Computed values

When K2Ca2(SO4)3 (space group P212121) is calculated with hybrid DFT (HSE06), the computed least direct gap is 7.64 eV.
We ran DFT (r2SCAN) on Hf4In3C2 (space group P63/mmc) and found that its magnetic moment is 0.00 μB/atom.
We ran hybrid DFT (HSE06) on LaV3O9 (space group P21/m) and found that its computed least direct gap is 4.22 eV.
When KLaSiO4 (space group Pnma) is calculated with DFT (r2SCAN), the volume is 13.9 Å³/atom.
We ran DFT (r2SCAN) on KHf2Sb2O (space group P4/mbm) and found that its formation energy is -1.38 eV/atom.
We ran DFT (r2SCAN) on Zr3Nb2Ge3 (space group P63/mcm) and found that its computed band gap is 0.00 eV.
We ran r2SCAN+U+rVV10 on MgV3O6 (space group P1) and found that its shear modulus is 81 GPa and its Young's modulus is 206 GPa.
When the (100) surface of As2P2S7 (space group P21/c) is calculated with r2SCAN+rVV10, the surface energy is 0.14 J/m2.